DFT results

When a trigonal Co3FeNi2(11-20) slab (#156) (t_film = 4.9 Å) is calculated with r2SCAN, the surface energy per unit area is 2.48 J/m^2. We ran r2SCAN on an orthorhombic Fr2Ni3S4(110) slab (#69) (t_film = 10.1 Å) and found that its surface energy per unit area is 0.74 J/m^2. When the (101) surface of Fe4Pt5Ni (P4/mmm) (10.6 Å film) is calculated with PET-OMat-S (machine-learned potential), the surface energy per unit area is 2.12 J/m^2. When the (010) surface of LaY5Bi6 (C2/m) (20.0 Å film) is calculated with optB88-vdW (remark: doubtful: it includes the strain energy of another functional's geometry), the surface energy per unit area is 1.08 J/m^2.